DFT results

Crystal & Space group & Method & Result \\
\hline
K$_2$AgCoCl$_6$ & P$\bar{3}$m1, trigonal & DFT-PBEsol & harmonic mean of the directional hole effective masses 2.676 m0; shear modulus (VRH average) 5.91 GPa; Hill Young's modulus E$_H$ 15.58 GPa; second-order elastic constant C$_{11}$ 29.13 GPa; second-order elastic constant C$_{12}$ 9.85 GPa \\
Al4B2N4AsP & Cm & mBEEF & harmonic mean of the directional hole effective masses 0.422 m0 \\